Simulation summary

dissociation of adsorbed O2 into 2 O adatoms on Ru(0001) with C2H5 preadsorbed at 2.9 nm⁻², 1.02 nm² of surface per periodic cell / rev-vdW-DF2 (remark: this method missed its lab check on clean surfaces' barriers; an adsorbed state may be short-lived; it may split as it lands; the layer rearranges into a higher form than its reference, and a lower one may exist; the search may have missed a lower arrangement of the layer; no saddle, as the path falls straight to the products) / energy of the proposed path's top above the adsorbed reactant: 0.23 eV
reaction Ni(tmeda)Cl* → Ni(tmeda)* + Cl* on Ni/Si-terminated NiSi(111), tmeda: tetramethylethylenediamine / r2SCAN+rVV10//rev-vdW-DF2 (remark: the same calculation in rev-vdW-DF2 missed its lab check; no saddle, as the path falls straight to the products) / energy of the proposed path's top above the adsorbed reactant: 0.04 eV